Computed values

tetragonal beryllium selenide (P4$_2$/mnm, #136) (uniaxial [001] strain of +2%) was studied in r²SCAN, where its lattice constant a equals 6.241 Å, its lattice constant c equals 3.743 Å, its density equals 4.009 g/cm³, its mean distance to the nearest neighbour equals 2.234 Å, its shortest distance from Se to its first shell of neighbours equals 2.234 Å and its longest distance from Se to its first shell of neighbours equals 2.262 Å. As measured, unstrained BeSe (sphalerite, F-43m) has a density of 4.315 g/cm³. tetragonal Ga$_3$P$_2$Sb (I$\bar{4}$m2, #119) (at 1.5 gigapascals) was studied in r²SCAN, where its lattice constant a equals 3.988 Å, its lattice constant c equals 16.92 Å, its density equals 4.849 g/cm³, its mean distance to the nearest neighbour equals 2.414 Å, its shortest distance from Sb to its first shell of neighbours equals 2.569 Å and its longest distance from Sb to its first shell of neighbours equals 2.569 Å. Si7C (Pmm2) (-1.6% uniaxial strain along [100]) was studied in r²SCAN, where its lattice constant a equals 3.577 Å, its lattice constant b equals 7.362 Å, its lattice constant c equals 5.191 Å, its density equals 2.534 g/cm³, its mean distance to the nearest neighbour equals 2.133 Å and its shortest distance from Si to its first shell of neighbours equals 1.937 Å. orthorhombic WCo (Pmma, #51) (+1.5% equibiaxial strain in (001)) was studied in r²SCAN, where its lattice constant a equals 4.327 Å, its lattice constant b equals 2.681 Å, its lattice constant c equals 4.502 Å, its density equals 15.44 g/cm³, its mean distance to the nearest neighbour equals 2.566 Å and its shortest distance from W to its first shell of neighbours equals 2.566 Å. monoclinic KLa$_2$NbO$_6$ (C2/m, #12) was studied in HSE06, where its lattice constant a equals 12.74 Å, its lattice constant b equals 5.779 Å, its lattice constant c equals 8.904 Å, its density equals 5.333 g/cm³, its mean distance to the nearest neighbour equals 2.122 Å and its β of the conventional cell equals 106.1 °. Within HSE06, rhombohedral MgCd$_2$Zn$_2$O$_5$ (R3m, #160) (-1% equibiaxial strain in (10$\bar{1}$0)) is found to have a lattice constant a of 3.368 Å, a lattice constant c of 41.48 Å, a density of 5.685 g/cm³, a mean distance to the nearest neighbour of 1.999 Å, a shortest distance from Cd to its first shell of neighbours of 2.141 Å and a longest distance from Cd to its first shell of neighbours of 2.184 Å. Within r²SCAN, Cd3HgS2Te2 (P3m1) is found to have a lattice constant a of 4.397 Å, a lattice constant c of 14.43 Å, a density of 5.892 g/cm³ and a mean distance to the nearest neighbour of 2.629 Å. Within r²SCAN, trigonal ZrSiC$_2$ (P3m1, #156) (at 5 gigapascals) is found to have a lattice constant a of 3.345 Å, a lattice constant c of 5.360 Å, a density of 4.581 g/cm³, a mean distance to the nearest neighbour of 1.938 Å, a shortest distance from Si to its first shell of neighbours of 1.838 Å and a longest distance from Si to its first shell of neighbours of 1.994 Å. Within r²SCAN, tetragonal AgCu$_8$ (I4/mmm, #139) is found to have a lattice constant a of 2.644 Å, a lattice constant c of 31.21 Å, a density of 9.378 g/cm³, a mean distance to the nearest neighbour of 2.515 Å, a shortest distance from Ag to its first shell of neighbours of 2.644 Å and a longest distance from Ag to its first shell of neighbours of 2.737 Å. tetragonal Sr$_4$PbS$_5$ (I4/mmm, #139) was studied in r²SCAN, where its lattice constant a equals 4.263 Å, its lattice constant c equals 30.17 Å, its density equals 4.349 g/cm³ and its mean distance to the nearest neighbour equals 3.006 Å. Within r²SCAN, tetragonal ordered WGe$_{0.25}$Si$_{1.75}$ (P4mm, #99) is found to have a lattice constant a of 4.563 Å, a lattice constant c of 7.849 Å, a density of 10.21 g/cm³ and a mean distance to the nearest neighbour of 2.586 Å. stannite Cu2CdSiTe4 (I-42m) (+3% biaxial strain in the (110) plane) was studied in r²SCAN, where its lattice constant a equals 6.178 Å, its lattice constant c equals 12.21 Å, its density equals 5.550 g/cm³, its mean distance to the nearest neighbour equals 2.620 Å, its shortest distance from Cu to its first shell of neighbours equals 2.601 Å and its longest distance from Cu to its first shell of neighbours equals 2.625 Å. Experiment gives unstrained Cu2CdSiTe4 (tetragonal, I-42m) a = 6.073 Å and a density of 5.8811 g/cm³ (calculated from X-ray cell). Within GGA-PBEsol, ScIn2AlN4 (R-3m) (+1.2% biaxial strain in the (0001) plane) is found to have a lattice constant a of 3.201 Å, a lattice constant c of 30.68 Å, a density of 6.544 g/cm³, a mean distance to the nearest neighbour of 2.215 Å, a shortest distance from Sc to its first shell of neighbours of 2.225 Å and a longest distance from Sc to its first shell of neighbours of 2.225 Å. Within r²SCAN, monoclinic PbSn$_4$Se$_5$ (C2/m, #12) is found to have a lattice constant a of 14.19 Å, a lattice constant b of 4.277 Å, a lattice constant c of 10.48 Å, a density of 6.459 g/cm³, a mean distance to the nearest neighbour of 3.001 Å and a β of the conventional cell of 119.5 °. rhombohedral GaAlB$_3$N$_5$ (R3m, #160) (at 10 gigapascals) was studied in r²SCAN, where its lattice constant a equals 2.774 Å, its lattice constant c equals 34.25 Å, its density equals 4.349 g/cm³, its mean distance to the nearest neighbour equals 1.609 Å, its shortest distance from N to its first shell of neighbours equals 1.492 Å and its longest distance from N to its first shell of neighbours equals 1.877 Å. vanadium aluminum carbide MAX phase was studied in r²SCAN, where its lattice constant a equals 2.886 Å, its lattice constant c equals 13.12 Å, its density equals 4.945 g/cm³, its mean distance to the nearest neighbour equals 2.188 Å, its shortest distance from C to its first shell of neighbours equals 2.009 Å and its longest distance from C to its first shell of neighbours equals 2.009 Å. Experimentally, V2AlC (P63/mmc) has a = 2.916, c = 13.13 Å and a density of 4.81 g/cm³ (polycrystal).